Ga2AlP2As (P3m1, No. 156), Sn on the P site (SnP) (next to 1 Al and 3 Ga), dopant: Sn, 12.5% / DFT-LDA / lattice constant a: 3.898 Å / c-axis length: 9.661 Å / avg. dopant–NN distance (4 neighbors): 2.555 Å / atomic volume change ΔΩ/Ω0: 2.971 %
IrPtPd2Si4 (Pm, No. 6), neutral Ir vacancy (VIr), cell size N_atoms = 32 / r2SCAN meta-GGA / average outward breathing displacement of the defect's nearest neighbours: -0.069 Å / max. displacement of host atoms: 0.189 Å
NbS2 (P-3m1), sheet, 1 layer / PBE+D3(BJ) / vacuum work function: 5.30 eV
BeZnO2 (P3m1, No. 156), Cu on the Be site (CuBe), 1 in every 9 substituted / DFT (PBE) / substitution energy E_sub: 4.36 eV